Compound  Case  Method  Remark  Free-surface segregation energy from a substitutional site in bulk CuAl2 (negative if bound) (solute on the CuAl2 fracture surface) [eV]
Co in place of Al at the coincident-lattice interface between the Al-terminated (001) face of θ-CuAl2 and the N-terminated (0001) face of WC-type TaN  one impurity atom per 1.08 nm², near-coincidence match of 3:15 surface cells, in-plane rotation 15°, misfit accommodated by straining TaN 0.1% and -3.7%  r²SCAN  not checked against measurements; an idealized interface, with no sites tried inside the TaN; may depend strongly on the coverage; the conductor would break within itself first; the fracture surfaces are metastable  -1.92